Calculated properties

When PbAlO(BO3) (space group Pbcn) is calculated with r²SCAN, the electrons per atom (filled shells, Pb 6s) is 1.7, the band centre from the valence band top (filled shells, Pb 6s) is -5.54 eV, the electrons per atom (filled shells, Pb 6p) is 1.0, the band centre from the valence band top (filled shells, Pb 6p) is -2.82 eV, the electrons per atom (filled shells, Al 3p) is 0.7 and the band centre from the valence band top (filled shells, Al 3p) is -4.78 eV. When SnZn5Ag4 (space group Immm, #71) is calculated with r²SCAN, the electrons per atom (filled shells, Ag 4d) is 9.9, the band centre from the Fermi level (filled shells, Ag 4d) is -5.22 eV, the electrons per atom (filled shells, Zn 3d) is 10, the band centre from the Fermi level (filled shells, Zn 3d) is -7.83 eV, the electrons per atom (filled shells, Sn 5s) is 1.8 and the band centre from the Fermi level (filled shells, Sn 5s) is -7.20 eV. When In3RuY3Si2 (space group P-62m, #189) is calculated with r²SCAN, the electrons per atom (filled shells, In 5p) is 2.1, the band centre from the Fermi level (filled shells, In 5p) is -3.20 eV, the electrons per atom (filled shells, Si 3p) is 3.1 and the band centre from the Fermi level (filled shells, Si 3p) is -2.72 eV. We ran r²SCAN on LaCu9Zn2 (space group I41/amd) and found that its electrons per atom (filled shells, La 5d) is 2.5, its band centre from the Fermi level (filled shells, La 5d) is -2.65 eV, its electrons per atom (filled shells, La 4f) is 0.2, its band centre from the Fermi level (filled shells, La 4f) is -2.26 eV, its electrons per atom (filled shells, Cu 3d) is 9.8 and its band centre from the Fermi level (filled shells, Cu 3d) is -3.11 eV.